Simulation summary

Task: estimate the PBEsol result for ordered NiGe0.5Si0.5 in Pmc21, No. 26.
Answer: formation energy from the elements -0.5 eV per atom

Q: What does optB86b-vdW give for L12-ordered Au3Ag (remark: doubtful: it includes the strain energy of another functional's geometry)?
A: The formation energy from the elements is -0.1 eV per atom.

Task: estimate the PET-MAD-S 1.6 (machine-learned potential) result for ordered Mg0.25Cd0.25Zn0.25Hg0.25Te in Aem2, No. 39.
Answer: formation energy from the elements -0.6 eV per atom

Task: estimate the MACE-MPA-0+D3(BJ) (machine-learned potential) result for CdTe (cadmium telluride).
Answer: formation energy from the elements -0.4 eV per atom
As measured, it has a formation enthalpy of -22.1 kcal/mol, or -0.479 eV/atom (zincblende).

Task: estimate the PBE result for CuPt-type In0.5Ga0.5As.
Answer: formation energy from the elements -0.3 eV per atom

Q: What does r2SCAN give for Cd2Ti3O8 in R-3m?
A: The formation energy from the elements is -2.6 eV per atom.

Q: What does PBE give for TiCr2Mo3N6 (titanium chromium molybdenum nitride) in P-31m, No. 162?
A: The formation energy from the elements is -0.6 eV per atom.

Task: estimate the PBE result for Pb2Si3Ge5 in Cm.
Answer: formation energy from the elements 0.2 eV per atom

Task: estimate the PET-MAD-S 1.6+D3(BJ) (machine-learned potential) result for 3R-ZnIn2S4.
Answer: formation energy from the elements -0.8 eV per atom

Task: estimate the PBEsol result for ordered Mg0.5Zn0.5Sn0.5Ge0.5O3 in R3, No. 146.
Answer: formation energy from the elements -1.9 eV per atom

Task: estimate the PBE result for PtPdSi (platinum palladium silicide) in F-43m, No. 216.
Answer: formation energy from the elements -0.7 eV per atom

Q: What does PBEsol give for ordered Ge1.5SnSi0.5N4 in Pm, No. 6 (remark: doubtful)?
A: The formation energy from the elements is -0.2 eV per atom.

Q: What does PBEsol give for rhombohedral GeSe in R3m, No. 160 (remark: doubtful: it includes the strain energy of another functional's geometry)?
A: The formation energy from the elements is -0.2 eV per atom.
In experiments on GeSe (Pnma), the formation enthalpy is -50.3 kJ/mol (298.15 K).

Q: What does r2SCAN give for ScIn2GaAl2N6 in Cm?
A: The formation energy from the elements is -1.0 eV per atom.

Q: What does PBE+D3(BJ) give for Sb2SeSTe in P2/m, No. 10?
A: The formation energy from the elements is -0.2 eV per atom.

Q: What does PBEsol give for GaAlNP in Cm, No. 8?
A: The formation energy from the elements is -0.6 eV per atom.